Computed values

r2SCAN-L run on monoclinic HfTiGeSi3 in C2 finished: near-Fermi-level density of states (DOS, window half-width ≈ 0.2 eV) = 0.336 states/eV per atom